| crystal | functional | valence-band edge of Y$_2$GeO$_5$ above that of TaON [eV] | conduction-band edge of Y$_2$GeO$_5$ above that of TaON [eV] |
|---|---|---|---|
| film of Y$_2$GeO$_5$(10-1) [C2/c] on TaON(11-1) [P2$_1$/c] | r2SCAN+rVV10 with HSE06 band edges | -1.66 | 1.12 |